DFT results

## ScInN2 [P4/mmm], -3% uniaxial strain along [110]
PW91 results
energy relative to the unstrained cell: 9.379 meV/atom
uniaxial stress, positive in tension: -8.369 GPa